Computed values

hydroxylated wurtzite ZnO(0001) with a bridging OH density of 5.6 × 10¹⁴ cm⁻², surface O atom (bonded to H and 2 Zn; donating an H bond to O; 0.2 Å above the adsorbate-free surface's top heavy atom; one of 2 alike) beside the adsorbed product of the step OH* + MeSO3H → O3SMe* + H2O, at a coverage of 0.92/nm² by r²SCAN ΔSCF on r²SCAN+rVV10 geometries (remark: its lab check passed, but had no case like this; the slab has an unscreened polarization field; the product may have lower forms) -> final-state relaxation term in BE(O 1s) − BE(substrate O 1s) 1.01 eV
SiO2 on the polar planes of SiC (4H polytype), O atom (bonded to 1 H at 0.98 Å and 2 Si at 1.76 Å; 4.2 Å from the defect's centre; 4.3 Å into the amorphous SiO2 from the interface at the Si face (0001) of 4H-SiC) at an O vacancy (charge +2; 3.8 Å into the amorphous SiO2 from the interface at the C face (000-1) of 4H-SiC) in a stack by PBEsol ΔSCF on HSE06 geometries (remark: atoms' shifts narrowly missed their lab check; one small model of the interface; atoms move off their sites) -> O 1s CLS, screening part (ref. mean line inside defect-free a-SiO2) 0.10 eV